DFT results

Q: What does transition-state theory on r2SCAN+rVV10 give for one H2 molecule in a-Y₂Si₂O₇ (at one cell's bottleneck, in a ring of 3 Y, 1 Si and 4 O atoms, centred 1.6 Å from the nearest atom of the undisturbed glass, closest contact H to O 1.75 Å) (remark: not checked against measurements; a learned potential made the glass; a lower path may be missing; uncertain by an order of magnitude or more; a real film may be far more permeable)?
A: The log_10 of the 25 °C dilute-gas permeability through that cell, expressed in mol s⁻¹ m⁻¹ Pa⁻¹ is -39.5, the log_10 of the 200 °C dilute-gas permeability through that cell, expressed in mol s⁻¹ m⁻¹ Pa⁻¹ is -29.9, the log_10 of the 400 °C dilute-gas permeability through that cell, expressed in mol s⁻¹ m⁻¹ Pa⁻¹ is -25.0 and the log_10 of the 900 °C dilute-gas permeability through that cell, expressed in mol s⁻¹ m⁻¹ Pa⁻¹ is -20.1.

Task: estimate the HSE06 ΔSCF on r2SCAN+rVV10 geometries result for an N atom (in C6H18N3Zr; bonded to 2 C and Zr; accepting an H bond from O; one of 3 alike) of the adsorbed product of the step O-H* + Zr(NMe2)4 → O-Zr(NMe2)3* + HNMe2 on amorphous Ta₂O₅ with 4.7 OH groups/nm² (surface coverage 0.79 nm⁻²) (remark: not checked against measurements; one small patch, and a learned potential made the glass; the surface is metastable, as it has a lower form; the product may have lower forms).
Answer: ΔE_b(N 1s) vs. gas-phase Zr[N(CH3)2]4 (N bonded to 2 C and Zr) -0.26 eV